Calculated properties

- [Sn(C₃H₂O₄)(OH)₄]2− in water, octahedral, singlet, ligand bound by 2 carboxyl O; ligand, in any protonation state: malonate: B3LYP-D4/C-PCM with 12 explicit outer waters average Sn–O(carboxyl) bond length 2.144 angstrom, Sn–O(H) bond length (avg.) 2.059 angstrom, number of solute–H···OH₂ hydrogen bonds to the outer waters 4, count of accepted hydrogen bonds from outer-sphere water 9